{"formula": "Ge(100)-(2×1) with mixed SH/H termination, one SH and one H on every dimer, all SH on a common side of the row", "case": "etch step (*Ge)2(*GeH)Ge(SH) + HF(g) + HF(g) → (*Ge)2(*GeH)GeF + HF(g) + H2S(g) (HF replacing SH, with a second HF as the proton's relay), one Ge atom whose starting neighbours are S at 2.26, Ge at 2.45, Ge at 2.46 and Ge at 2.50 Å, A = 1.28 nm²", "xc": "HSE06-D3(BJ)//r²SCAN+rVV10", "remark": "r2SCAN+rVV10 missed its lab check on barriers", "activation barrier (from the adsorbed state) [eV]": 1.00, "overall barrier (largest rise from any state to a later one, desorption included) [eV]": 1.20}
{"formula": "a-SiO2 with an areal fluorine density of 4.1×10¹⁴ cm⁻²", "case": "etch step (*O)SiF3 + Cl2(g) → *OCl + SiClF3(g) (Cl2 breaking the last Si-O back bond; once the site has reacted with 2 HF), Si site with initial d(Si–F) = 1.56, 1.57, 1.57 Å and d(Si–O) = 1.60 Å, 1.45 nm² supercell", "xc": "ωB97M-V//r²SCAN+rVV10 with a CCSD(T) cluster correction", "remark": "r2SCAN+rVV10 missed its lab check on barriers; a lower path may exist; one patch of a glass that a learned potential made; one site of one small amorphous model; the surface is metastable, as it has a lower form", "activation barrier (from the adsorbed state) [eV]": 3.59, "transition-state energy (relative to the separated reactants) [eV]": 3.35, "reverse barrier (from the adsorbed products) [eV]": 1.77, "overall barrier (largest rise from any state to a later one, desorption included) [eV]": 3.59}